Computed values

* hafnium zirconate [Pc], H in an interstitial position neighboring a C-on-O substitution, O site, 2 Hf + 1 Zr neighbours at a mean 2.11 Å, net moment 1 μB at charge 0 and 0 μB at charge -1, metastable form at charge -1: HSE06 + one-dimensional multiphonon theory (remark: one charge is never the lowest (negative U); depends on where the coupling is taken; such values missed their lab check badly, and real capture can be far faster) electron-capture cross section of the 0 charge state at 300 K, direct multiphonon process 4.6e-22 cm², electron-capture cross section of the 0 charge state at 150 K, direct multiphonon process 7.2e-23 cm², electron-capture cross section of the 0 charge state at 450 K, direct multiphonon process 3.9e-21 cm², electron capture coefficient C_n at 300 K by direct multiphonon capture, initial charge state 0 4e-15 cm³/s, apparent activation energy for thermally activated electron capture, from σ_n(T) near 300 K, capture at charge 0 0.11 eV
* wurtzite gallium mononitride, F-on-N substitution neighboring an As-on-N substitution, net spin moment: 0 μB for charge +2, 1 μB for charge +1, metastable defect configuration for charge +2: HISS + one-dimensional multiphonon theory with HSE06 coupling (remark: one charge is never the lowest (negative U); one vibration describes it poorly; such values missed their lab check badly, and real capture can be far faster) direct multiphonon hole capture cross-section at 300 K, charge state +1 1.3e-22 cm²
* 4H-carborundum, vanadium-on-Si substitution neighboring an As-on-Si substitution, hk configuration on Si sites, total magnetic moment 0 μ_B for q = +2 and 1 μ_B for q = +1: DD-r²SCAN + one-dimensional multiphonon theory with HSE06 coupling (remark: the pair isn't bound at some charges; other routes probably dominate; such values missed their lab check badly, and real capture can be far faster) direct multiphonon hole capture cross-section at 300 K, charge state +1 1e-20 cm²
* beta-Ga2O3 [C2/m], Be on Ga's site, on the Ga site with 4 O neighbours at a mean 1.84 Å, net spin 1 μB at charge 0 and 0 μB at charge -1: DD-r²SCAN + one-dimensional multiphonon theory with HSE06 coupling (remark: the carrier changes its orbital on the way; the host also self-traps holes; from an extrapolated curve; near or past the s-wave limit, so it only shows fast capture; such values missed their lab check badly, and real capture can be far faster) direct multiphonon hole capture cross-section at 300 K, charge state -1 9.9e-13 cm²